Within r2SCAN+rVV10, acetic acid adsorbed on TiN(111), with a full layer of O in the places of the next N (adsorbed without dissociation, 1.08/nm²) (remark: an idealized termination; at best metastable, as a reacted form is lower in r2SCAN+rVV10; a bond of the surface opens) is found to have a net QTAIM charge of the adsorbate of 0.09 e and a change in surface work function due to the adsorbate of -2.38 eV.
Within r2SCAN+rVV10, MoO2Cl2(ads) on a-InGaZnO4, OH site density 6.9 /nm² (adsorbed without dissociation, 0.86/nm²) (remark: partly dissociated, with a bond stretched by over 18%; one small patch, and a learned potential made the glass; the surface is metastable, as it has a lower form; at best metastable, as a reacted form is lower in r2SCAN+rVV10; a bond of the surface opens) is found to have a net QTAIM charge of the adsorbate of -0.35 e and a shift in the local vacuum level above the surface upon adsorption of 0.33 eV.